Task: estimate the TASK result for CuAl2BiSe2 (space group I-4m2).
Answer: effective mass of electrons 0.15 m0

Task: estimate the LMBJ result for NbRhPb (space group F-43m, cubic).
Answer: effective mass of electrons 0.21 m0

Task: estimate the DFT (PBEsol) result for CaSF (space group C2/m) (remark: doubtful: it relaxed to a cell whose proportions differ from the given one's by over 8%).
Answer: effective mass of electrons 1.02 m0

Q: What does rSCAN give for K<sub>2</sub>Li<sub>2</sub>PbO<sub>4</sub> (space group C2/m, monoclinic)?
A: The effective mass of electrons is 0.47 m0.